Simulation summary

LC-ωPBE-D3(BJ)/SMD//B3LYP-D4 predicts that the reaction H2O2 + [SiH(OH)(BH3)(SiH3)]⁻ → H2O + [Si(OH)2(BH3)(SiH3)]⁻ in aqueous solution (pure water as a continuum only, non-dissociated solutes at 1 mol/L) (remark: checked against only a few measurements) has a ΔG of reaction (25 °C) of -432.8 kJ mol⁻¹.

ωB97M-V/C-PCM//B3LYP-D4 gives the HF + Si(OH)3(AsH2) reaction yielding SiF(OH)3 + AsH3 in water (pure water as a continuum only, non-dissociated solutes at 1 mol/L) (remark: checked against only a few measurements) a ΔG of reaction (25 °C) of -128.8 kJ mol⁻¹.

DLPNO-CCSD(T)/CBS//B3LYP-D4 plus ωB97M-V/SMD solvation gives the aqueous reaction HBr + Mo(O)2(OH)(OMo(O)2(OH)) → Mo(O)2Br(OH) + Mo(O)2(OH)2 (undissociated molecules at 1 mol/L in pure water, no explicit solvent) (remark: checked against only a few measurements) a ΔG of reaction (25 °C) of -13.6 kJ mol⁻¹.

ωB97M-V/SMD//B3LYP-D4 gives the CH3C(O)OOH + Ge(SiH3)3(OSiH3) reaction yielding CH3COOH + Ge(SiH3)2(OSiH3)2 in water (pure water as a continuum only, non-dissociated solutes at 1 mol/L) (remark: checked against only a few measurements) a ΔG of reaction (25 °C) of -442.3 kJ mol⁻¹ and a ΔE_elec of reaction of -449.7 kJ mol⁻¹.

ωB97M-V/SMD//B3LYP-D4 predicts that the HF + SiH3(GeH3) reaction yielding SiH2F(GeH3) + H2 in water (pure water as a continuum only, non-dissociated solutes at 1 mol/L) (remark: checked against only a few measurements; the continuum hydrates HF too weakly) has a ΔG of reaction (25 °C) of -81.6 kJ mol⁻¹ and a ΔE_elec of reaction of -78.8 kJ mol⁻¹.

DLPNO-CCSD(T)/CBS//B3LYP-D4 plus ωB97M-V/SMD solvation predicts that the formation of Si(OH)3(OP(O)(OH)2) and Al(OH)3(H2O) from Si(OH)3(OAl(OH)2(H2O)) and H3PO4 in water (pure water as a continuum only, non-dissociated solutes at 1 mol/L) (remark: checked against only a few measurements) has a ΔG of reaction (25 °C) of 23.1 kJ mol⁻¹.

ωB97M-V/SMD//B3LYP-D4 gives the aqueous reaction HF + In(OH)2(OInF(OH)(H2O))(H2O) → InF2(OH)(H2O) + In(OH)3(H2O) (undissociated molecules at 1 mol/L in pure water, no explicit solvent) (remark: checked against only a few measurements; the continuum hydrates HF too weakly) a ΔG of reaction (25 °C) of -1.0 kJ mol⁻¹ and a ΔE_elec of reaction of 25.1 kJ mol⁻¹.

LC-ωPBE-D3(BJ)/SMD//B3LYP-D4 gives the transformation of H3PO4 + Zr(OH)3(OZrF3) into ZrF3(OP(O)(OH)2) + Zr(OH)4 with H2O as the solvent (pure water as a continuum only, non-dissociated solutes at 1 mol/L) (remark: checked against only a few measurements) a ΔG of reaction (25 °C) of -1.2 kJ mol⁻¹.

DLPNO-CCSD(T)/CBS//B3LYP-D4 plus ωB97M-V/SMD solvation gives the aqueous reaction H11N5Si3 (SMILES N[Si]1(N)N[SiH2]N[SiH2]N1) + H3PO4 → Si(NH2)2(OP(O)(OH)2)(NHSiH2NHSiH2NH2) (pure water as a continuum only, non-dissociated solutes at 1 mol/L) (remark: checked against only a few measurements) a ΔG of reaction (25 °C) of -59.2 kJ mol⁻¹.

r²SCAN-D4/SMD//B3LYP-D4 gives the reaction H3PO4 + Ge(OH)3(NH2) → NH3 + P(O)(OH)2(OGe(OH)3) in water (pure water as a continuum only, non-dissociated solutes at 1 mol/L) (remark: checked against only a few measurements) a ΔG of reaction (25 °C) of -18.9 kJ mol⁻¹.

PBE0-D3(BJ)/SMD//B3LYP-D4 predicts that the aqueous reaction HF + H6O10Si6 (SMILES O[Si]12O[SiH]3O[SiH]4O[SiH](O3)O[SiH](O[SiH](O4)O1)O2) → H7FO10Si6 (SMILES O[SiH]1O[SiH]2O[SiH](O1)O[SiH]1O[SiH](O2)O[Si](O)(F)O1) (pure water as a continuum only, non-dissociated solutes at 1 mol/L) (remark: checked against only a few measurements; the continuum hydrates HF too weakly) has a ΔG of reaction (25 °C) of -16.5 kJ mol⁻¹.

r²SCAN-D4/SMD//B3LYP-D4 gives the HF + Si(OH)3(CH2CH2SiH3) reaction yielding SiH3(CH2CH3) + SiF(OH)3 in water (pure water as a continuum only, non-dissociated solutes at 1 mol/L) (remark: checked against only a few measurements; the continuum hydrates HF too weakly) a ΔG of reaction (25 °C) of -149.1 kJ mol⁻¹.

r²SCAN-D4/SMD//B3LYP-D4 predicts that the aqueous reaction H3PO4 + H6O10Si6 (SMILES O[Si]12O[SiH]3O[SiH]4O[SiH](O3)O[SiH](O[SiH](O4)O1)O2) → H9O14PSi6 (SMILES O=P(O)(O)O[Si]1(O)O[SiH]2O[SiH]3O[SiH](O)O[SiH](O3)O[SiH](O2)O1) (undissociated molecules at 1 mol/L in pure water, no explicit solvent) (remark: checked against only a few measurements) has a ΔG of reaction (25 °C) of 18.5 kJ mol⁻¹.

r²SCAN-D4/SMD//B3LYP-D4 predicts that the NH2OH + Si(OH)(NHSiH3)3 reaction yielding Si(OH)(ONH2)(NHSiH3)2 + SiH3(NH2) in water (pure water as a continuum only, non-dissociated solutes at 1 mol/L) (remark: checked against only a few measurements) has a ΔG of reaction (25 °C) of -28.7 kJ mol⁻¹.

ωB97M-V/SMD//B3LYP-D4 gives the H3PO4 + Si(OH)3(OBF2) reaction yielding P(O)(OH)2(OBF2) + Si(OH)4 in water (pure water as a continuum only, non-dissociated solutes at 1 mol/L) (remark: checked against only a few measurements) a ΔG of reaction (25 °C) of 18.0 kJ mol⁻¹ and a ΔE_elec of reaction of 19.8 kJ mol⁻¹.

PBE0-D3(BJ)/SMD//B3LYP-D4 predicts that the aqueous reaction H2O + Ge(GeH3)(OGeH3)3 → GeH4 + Ge(OH)(OGeH3)3 (undissociated molecules at 1 mol/L in pure water, no explicit solvent) (remark: checked against only a few measurements) has a ΔG of reaction (25 °C) of -2.8 kJ mol⁻¹.